DFT results

According to r²SCAN+rVV10, BiZn7O3F13 [P-1] has a V/N of 11.4 Å³/atom. According to DFT-r2SCAN, Nb3Ge2 [P4/mbm] has a V/N of 16.7 Å³/atom. According to r²SCAN+rVV10, orthorhombic MnMo17S36 [No. 38] has an elastic shear modulus of 38 GPa and a Young's modulus of 93 GPa. At the DFT-HSE06 level, rhombohedral PbLu15Ti16O56 [No. 166] shows a calculated E_gap of 1.73 eV. At the evGW0 from r²SCAN level, trigonal BaIn2SiSe2S4 [No. 144] shows a minimum vertical QP gap in eigenvalue-only self-consistent GW with fixed W (evGW0) of 3.59 eV. At the DFT-r2SCAN level, monoclinic MgTi8O6 [No. 10] shows a magnetization M of 0.00 μB/atom. According to DFT-HSE06, trigonal MgPt2Al2 [No. 164] has a V/N of 16.6 Å³/atom. At the DFT-r2SCAN level, the (100) surface of AgCd3O4 [Pm-3m] shows a surface energy of 0.71 J/m². At the DFT-r2SCAN level, the (11-20) surface of Hf9Mo4P [P63/mmc] shows a work function of 3.37 eV. According to DFT-r2SCAN, rhombohedral TlSmSe2 [No. 166] has a bulk modulus of 42 GPa. At the DFT-r2SCAN level, trigonal Sc7As3S6 [No. 162] shows a bulk modulus of 69 GPa. According to r²SCAN+rVV10, tetragonal HfVTe [No. 129] has a magnetization M of 0.00 μB/atom.